First-principles data

Task: estimate the transition-state theory on r2SCAN+rVV10 result for the reaction [C8H11O2Si]* + Ru(tmm)(CO)3 → [C8H11O2Si]Ru(tmm)(CO)2* + CO (Ru(tmm)(CO)3 = tricarbonyl(trimethylenemethane)ruthenium) at a full inhibitor layer of trimethoxy(phenyl)silane (bound by SiPh(OMe)3 + H* → SiC8H11O2* + CH4O; 2.1 per nm²) on a-SiO₂ (4.1 OH/nm²) (surface cell area 1.45 nm², p = 10 Pa) (remark: not checked against measurements; an unconfirmed saddle; one patch of a glass that a learned potential made; the slab has a lower form; with estimated vibrations).
Answer: Arrhenius activation energy of the reaction from the adsorbed state at 250 °C 1.77 eV, log10(A / s⁻¹) for the reaction from the adsorbed state at 250 °C 11.9, log10 of the surface reaction rate constant relative to the adsorbed state, k in s⁻¹, T = 250 °C -5.1, log10 of the backward rate constant (s⁻¹) at 250 °C 10.6 and log10 of the reactive uptake coefficient at 250 °C -17.2